Calculated properties

BLYP+D3(BJ) predicts that Mg2Pb3S4Se (Imm2) has a volume of 23.8 Å^3/atom.

LDA predicts that W₃MoSe₄Te₄ (Pm, monoclinic) (-2.4% uniaxial strain along [100]) (remark: doubtful) has a harmonic mean of the directional hole effective masses of 0.611 m_0.

GGA-PBEsol gives alpha-quartz silica (P3₂21, trigonal) an E_form of -2.86 eV/atom. As measured, it has a formation enthalpy of -3.1471 eV/atom (alpha, 298 K).

MACE-MPA-0 (machine-learned potential) predicts that TiCrCo₄ (F4̄3m, cubic) (-2.25% biaxial strain in the (001) plane) has a volume of 12.0 Å^3/atom.